{"formula": "thermal ALD Ru (surface: Ru(10-15), pulse order: RuCp2, O3, H2)", "case": "doses: 10 Pa for 2 s then 100 Pa for 10 s then 100 Pa for 10 s, with 5 s purges", "xc": "a mean-field microkinetic model on RPBE//rev-vdW-DF2 (worse than guessing on published processes)", "remark": "this model missed its lab check; every site acts as a step edge in the model; the precursor already loosens a ligand as it lands; the model has no sink for the precursor's carbon, so any that stays limits growth; self-limited growth", "net Ru GPC at 200 °C [atoms/nm²]": 1.1}